First-principles data

## polar orthorhombic (Pca21) Hf0.5Zr0.5O2 with Co on 9.38% of the cation sites and compensating vacancies on 4.69% of the O sites, stress-free, one quasi-random Zr15Hf14Co3O61 cell, single domain, axis 1 the long one and 3 along the polarization as counted from fluorite
r2SCAN+rVV10 results
remark: not checked against measurements
elastic tensor component C11: 323 GPa
elastic tensor component C22: 368 GPa
elastic tensor component C33: 366 GPa
elastic tensor component C23: 127 GPa
elastic tensor component C13: 111 GPa
elastic tensor component C12: 139 GPa

## In-doped wurtzite GaN with In on 8.33% of cation sites, single-domain (0001) epitaxial film, +2% biaxial strain, alloy modeled by one Ga₄₄In₄N₄₈ SQS
r2SCAN+rVV10 results
remark: not checked against measurements
elastic tensor component C11: 314 GPa
elastic tensor component C12: 105 GPa
elastic tensor component C13: 91 GPa
elastic tensor component C33: 342 GPa
elastic tensor component C44: 94 GPa

## wurtzite AlN alloyed with Mg and Ti at 4.17% and 4.17% of the cation sites, respectively, σ = 0, monodomain, single SQS configuration, Al₄₄Mg₂Ti₂N₄₈
r²SCAN results
remark: not checked against measurements
elastic tensor component C11: 386 GPa
elastic tensor component C12: 138 GPa
elastic tensor component C13: 110 GPa
elastic tensor component C33: 350 GPa
elastic tensor component C44: 118 GPa

## wurtzite AlN doped with Si (6.25% of cation sites), charge-compensated by cation vacancies (2.08% of cation sites), single-domain (0001) epitaxial film, -1% biaxial strain, alloy modeled by one Al₄₄Si₃N₄₈ SQS
r2SCAN+rVV10 results
remark: not checked against measurements
elastic tensor component C11: 416 GPa
elastic tensor component C12: 151 GPa
elastic tensor component C13: 105 GPa
elastic tensor component C33: 402 GPa
elastic tensor component C44: 115 GPa

## wurtzite AlN with Ca on 8.33% of the cation sites and Hf on 8.33% of the cation sites, (0001) film at -2% biaxial strain, one quasi-random Al40Ca4Hf4N48 cell, single domain
PBEsol results
remark: not checked against measurements
elastic tensor component C11: 332 GPa
elastic tensor component C12: 154 GPa
elastic tensor component C13: 120 GPa
elastic tensor component C33: 314 GPa
elastic tensor component C44: 82 GPa

## polar orthorhombic Hf₀.₅Zr₀.₅O₂ with Ti substituting for 6.25% of the cations, (001) thin film under +1% epitaxial strain, equal biaxial, one Hf₁₅Zr₁₅Ti₂O₆₄ SQS supercell, single-domain, Cartesian 1 along the longest lattice vector of the polar cell, 3 along +P with fluorite as the zero of polarization
LDA results
remark: not checked against measurements
elastic tensor component C11: 330 GPa
elastic tensor component C22: 384 GPa
elastic tensor component C33: 361 GPa
elastic tensor component C23: 117 GPa
elastic tensor component C13: 93 GPa
elastic tensor component C12: 117 GPa

## wurtzite GaN alloyed with Mg and Ti at 4.17% and 4.17% of the cation sites, respectively, σ = 0, monodomain, single SQS configuration, Ga₄₄Mg₂Ti₂N₄₈
LDA results
remark: not checked against measurements
elastic tensor component C11: 349 GPa
elastic tensor component C12: 139 GPa
elastic tensor component C13: 105 GPa
elastic tensor component C33: 378 GPa
elastic tensor component C44: 91 GPa

## polar orthorhombic (Pca21) ZrO2 with uncompensated vacancies on 1.56% of the O sites, (001) film at -2% biaxial strain, Zr32O63 cell, single domain, axis 1 the long one and 3 along the polarization as counted from fluorite
LDA results
remark: not checked against measurements
elastic tensor component C11: 452 GPa
elastic tensor component C22: 389 GPa
elastic tensor component C33: 389 GPa
elastic tensor component C23: 147 GPa
elastic tensor component C13: 151 GPa
elastic tensor component C12: 212 GPa

## polar orthorhombic (Pca21) ZrO₂ with Sc on 12.5% of the cation sites and Ta on 12.5% of the cation sites, fully relaxed, one Zr₂₄Sc₄Ta₄O₆₄ special quasirandom structure (SQS), single-domain, x_1 along the long axis and x_3 along P, with P referenced to fluorite
PBEsol results
remark: not checked against measurements
elastic tensor component C11: 347 GPa
elastic tensor component C22: 369 GPa
elastic tensor component C33: 359 GPa
elastic tensor component C23: 122 GPa
elastic tensor component C13: 102 GPa
elastic tensor component C12: 136 GPa

## Y–Sc co-doped polar o-phase HfO₂ (Pca2_1) with Y on 6.25% and Sc on 6.25% of cation sites, compensated by vacancies on 3.12% of O sites, fully relaxed, one Hf₂₈Y₂Sc₂O₆₂ special quasirandom structure (SQS), single-domain, x_1 along the long axis and x_3 along P, with P referenced to fluorite
PBEsol results
remark: not checked against measurements
elastic tensor component C11: 360 GPa
elastic tensor component C22: 369 GPa
elastic tensor component C33: 377 GPa
elastic tensor component C23: 128 GPa
elastic tensor component C13: 119 GPa
elastic tensor component C12: 145 GPa

## wurtzite Al0.67Sc0.33N with P on 4.17% of the anion sites, stress-free, one quasi-random Al32Sc16P2N46 cell, single domain
LDA results
remark: not checked against measurements
elastic tensor component C11: 298 GPa
elastic tensor component C12: 154 GPa
elastic tensor component C13: 126 GPa
elastic tensor component C33: 217 GPa
elastic tensor component C44: 92 GPa

## Mg-doped wurtzite ZnO with Mg on 50% of cation sites, single-domain (0001) epitaxial film, +3% biaxial strain, alloy modeled by one Zn₂₄Mg₂₄O₄₈ SQS
LDA results
remark: not checked against measurements
elastic tensor component C11: 203 GPa
elastic tensor component C12: 117 GPa
elastic tensor component C13: 114 GPa
elastic tensor component C33: 85 GPa
elastic tensor component C44: 57 GPa

## wurtzite AlN with Sc on 27.1% of the cation sites, (0001) film at +1% biaxial strain, one quasi-random Al35Sc13N48 cell, single domain
r²SCAN results
remark: not checked against measurements
elastic tensor component C11: 316 GPa
elastic tensor component C12: 137 GPa
elastic tensor component C13: 127 GPa
elastic tensor component C33: 219 GPa
elastic tensor component C44: 111 GPa

## polar orthorhombic (Pca21) HfO2 with La on 6.25% of the cation sites, Si on 3.12% of the cation sites and compensating vacancies on 1.56% of the O sites, stress-free, one quasi-random Hf29La2SiO63 cell, single domain, axis 1 the long one and 3 along the polarization as counted from fluorite
r2SCAN+rVV10 results
remark: not checked against measurements; a more distorted form of the stress-free polar phase is lower
elastic tensor component C11: 341 GPa
elastic tensor component C22: 380 GPa
elastic tensor component C33: 379 GPa
elastic tensor component C23: 135 GPa
elastic tensor component C13: 120 GPa
elastic tensor component C12: 141 GPa

## wurtzite Al₀.₇₅Sc₀.₂₅N alloyed with Mg and Hf at 8.33% and 8.33% of the cation sites, respectively, σ = 0, monodomain, single SQS configuration, Al₂₈Sc₁₂Hf₄Mg₄N₄₈
HSE06 results
remark: not checked against measurements
elastic tensor component C11: 298 GPa
elastic tensor component C12: 145 GPa
elastic tensor component C13: 133 GPa
elastic tensor component C33: 187 GPa
elastic tensor component C44: 102 GPa

## wurtzite AlN with B on 16.7% of the cation sites, (0001) film at +2% biaxial strain, one quasi-random Al40B8N48 cell, single domain
PBEsol results
remark: not checked against measurements
elastic tensor component C11: 366 GPa
elastic tensor component C12: 116 GPa
elastic tensor component C13: 116 GPa
elastic tensor component C33: 328 GPa
elastic tensor component C44: 126 GPa

## wurtzite Al₀.₇₅Sc₀.₂₅N doped with Zr (6.25% of cation sites), charge-compensated by cation vacancies (2.08% of cation sites), single-domain (0001) epitaxial film, -3% biaxial strain, alloy modeled by one Al₃₂Sc₁₂Zr₃N₄₈ SQS
r²SCAN results
remark: not checked against measurements
elastic tensor component C11: 327 GPa
elastic tensor component C12: 175 GPa
elastic tensor component C13: 131 GPa
elastic tensor component C33: 271 GPa
elastic tensor component C44: 84 GPa

## polar orthorhombic Hf₀.₅Zr₀.₅O₂ (S.G. 29, Pca21), 1.56% O site vacancies, uncompensated, (111) thin film under -2% epitaxial strain, equal biaxial, one Hf₁₆Zr₁₆O₆₃ SQS supercell, single-domain, Cartesian 1 along the longest lattice vector of the polar cell, 3 along +P with fluorite as the zero of polarization
PBEsol results
remark: not checked against measurements
elastic tensor component C11: 417 GPa
elastic tensor component C22: 393 GPa
elastic tensor component C33: 356 GPa
elastic tensor component C23: 133 GPa
elastic tensor component C13: 135 GPa
elastic tensor component C12: 178 GPa

## polar orthorhombic (Pca21) HfO2 with Sc on 6.25% of the cation sites and compensating vacancies on 1.56% of the O sites, (001) film at +2% biaxial strain, one quasi-random Hf30Sc2O63 cell, single domain, axis 1 the long one and 3 along the polarization as counted from fluorite
r²SCAN results
remark: not checked against measurements
elastic tensor component C11: 226 GPa
elastic tensor component C22: 368 GPa
elastic tensor component C33: 365 GPa
elastic tensor component C23: 107 GPa
elastic tensor component C13: 60 GPa
elastic tensor component C12: 65 GPa

## calcium-doped Hf₀.₅Zr₀.₅O₂ in the polar Pca2_1 phase, Ca on 6.25% of cation sites with compensating V_O on 3.12% of O sites, (111) thin film under -2% epitaxial strain, equal biaxial, one Hf₁₅Zr₁₅Ca₂O₆₂ SQS supercell, single-domain, Cartesian 1 along the longest lattice vector of the polar cell, 3 along +P with fluorite as the zero of polarization
LDA results
remark: not checked against measurements
elastic tensor component C11: 404 GPa
elastic tensor component C22: 383 GPa
elastic tensor component C33: 379 GPa
elastic tensor component C23: 137 GPa
elastic tensor component C13: 155 GPa
elastic tensor component C12: 186 GPa

## wurtzite AlN alloyed with Zn and Mo at 6.25% and 2.08% of the cation sites, respectively, σ = 0, monodomain, single SQS configuration, Al₄₄Zn₃MoN₄₈
r²SCAN results
remark: not checked against measurements
elastic tensor component C11: 386 GPa
elastic tensor component C12: 137 GPa
elastic tensor component C13: 105 GPa
elastic tensor component C33: 350 GPa
elastic tensor component C44: 113 GPa

## polar orthorhombic (Pca21) ZrO2 with Y on 12.5% of the cation sites and compensating vacancies on 3.12% of the O sites, with the dopants filling adjacent cation planes in turn, normal to the polar phase's a axis, stress-free, Zr28Y4O62 cell, single domain, axis 1 the long one and 3 along the polarization as counted from fluorite
LDA results
remark: not checked against measurements; the polar phase is strongly distorted
elastic tensor component C11: 359 GPa
elastic tensor component C22: 412 GPa
elastic tensor component C33: 392 GPa
elastic tensor component C23: 136 GPa
elastic tensor component C13: 117 GPa
elastic tensor component C12: 138 GPa

## polar orthorhombic (Pca21) HfO2 with La on 3.12% of the cation sites and Ta on 3.12% of the cation sites, stress-free, one quasi-random Hf30LaTaO64 cell, single domain, axis 1 the long one and 3 along the polarization as counted from fluorite
HSE06 results
remark: not checked against measurements
elastic tensor component C11: 351 GPa
elastic tensor component C22: 413 GPa
elastic tensor component C33: 400 GPa
elastic tensor component C23: 133 GPa
elastic tensor component C13: 100 GPa
elastic tensor component C12: 137 GPa

## polar orthorhombic HfO₂ with Ce substituting for 6.25% of the cations, (001) thin film under -1% epitaxial strain, equal biaxial, one Hf₃₀Ce₂O₆₄ SQS supercell, single-domain, Cartesian 1 along the longest lattice vector of the polar cell, 3 along +P with fluorite as the zero of polarization
r²SCAN results
remark: not checked against measurements
elastic tensor component C11: 415 GPa
elastic tensor component C22: 414 GPa
elastic tensor component C33: 417 GPa
elastic tensor component C23: 146 GPa
elastic tensor component C13: 129 GPa
elastic tensor component C12: 173 GPa

## Mg-doped wurtzite Al₀.₆₇Sc₀.₃₃N with 6.25% cation substitution and compensating N vacancies on 2.08% of N sites, σ = 0, monodomain, single SQS configuration, Al₂₉Sc₁₆Mg₃N₄₇
PBEsol results
remark: not checked against measurements
elastic tensor component C11: 269 GPa
elastic tensor component C12: 140 GPa
elastic tensor component C13: 122 GPa
elastic tensor component C33: 157 GPa
elastic tensor component C44: 89 GPa

## polar orthorhombic HfO₂ with Ti substituting for 6.25% of the cations, (001) thin film under +2% epitaxial strain, equal biaxial, one Hf₃₀Ti₂O₆₄ SQS supercell, single-domain, Cartesian 1 along the longest lattice vector of the polar cell, 3 along +P with fluorite as the zero of polarization
r2SCAN+rVV10 results
remark: not checked against measurements
elastic tensor component C11: 213 GPa
elastic tensor component C22: 372 GPa
elastic tensor component C33: 366 GPa
elastic tensor component C23: 106 GPa
elastic tensor component C13: 54 GPa
elastic tensor component C12: 56 GPa

## magnesium-doped Hf₀.₅Zr₀.₅O₂ in the polar Pca2_1 phase, Mg on 3.12% of cation sites with compensating V_O on 1.56% of O sites, (001) thin film under +3% epitaxial strain, equal biaxial, one Zr₁₆Hf₁₅MgO₆₃ SQS supercell, single-domain, Cartesian 1 along the longest lattice vector of the polar cell, 3 along +P with fluorite as the zero of polarization
LDA results
remark: not checked against measurements
elastic tensor component C11: 238 GPa
elastic tensor component C22: 349 GPa
elastic tensor component C33: 333 GPa
elastic tensor component C23: 105 GPa
elastic tensor component C13: 75 GPa
elastic tensor component C12: 63 GPa

## wurtzite ZnO with Ca on 25% of the cation sites, (0001) film at -1% biaxial strain, one quasi-random Zn36Ca12O48 cell, single domain
r²SCAN results
remark: not checked against measurements
elastic tensor component C11: 171 GPa
elastic tensor component C12: 113 GPa
elastic tensor component C13: 102 GPa
elastic tensor component C33: 149 GPa
elastic tensor component C44: 32 GPa

## Ca-doped wurtzite ZnO with Ca on 25% of cation sites, σ = 0, monodomain, single SQS configuration, Zn₃₆Ca₁₂O₄₈
r2SCAN+rVV10 results
remark: not checked against measurements
elastic tensor component C11: 172 GPa
elastic tensor component C12: 117 GPa
elastic tensor component C13: 102 GPa
elastic tensor component C33: 136 GPa
elastic tensor component C44: 34 GPa

## polar orthorhombic (Pca21) Hf0.5Zr0.5O2 with Y on 6.25% of the cation sites and compensating vacancies on 1.56% of the O sites, (001) film at -3% biaxial strain, one quasi-random Hf15Zr15Y2O63 cell, single domain, axis 1 the long one and 3 along the polarization as counted from fluorite
PBEsol results
remark: not checked against measurements
elastic tensor component C11: 440 GPa
elastic tensor component C22: 375 GPa
elastic tensor component C33: 414 GPa
elastic tensor component C23: 155 GPa
elastic tensor component C13: 150 GPa
elastic tensor component C12: 213 GPa

## wurtzite ZnO with Hf on 2.08% of the cation sites and compensating vacancies on 2.08% of the cation sites, stress-free, one quasi-random Zn46HfO48 cell, single domain
HSE06 results
remark: not checked against measurements
elastic tensor component C11: 201 GPa
elastic tensor component C12: 115 GPa
elastic tensor component C13: 96 GPa
elastic tensor component C33: 189 GPa
elastic tensor component C44: 42 GPa

## ytterbium-doped Hf₀.₅Zr₀.₅O₂ in the polar Pca2_1 phase, Yb on 6.25% of cation sites with compensating V_O on 1.56% of O sites, fully relaxed, one Hf₁₅Zr₁₅Yb₂O₆₃ special quasirandom structure (SQS), single-domain, x_1 along the long axis and x_3 along P, with P referenced to fluorite
r2SCAN+rVV10 results
remark: not checked against measurements
elastic tensor component C11: 378 GPa
elastic tensor component C22: 389 GPa
elastic tensor component C33: 384 GPa
elastic tensor component C23: 129 GPa
elastic tensor component C13: 118 GPa
elastic tensor component C12: 152 GPa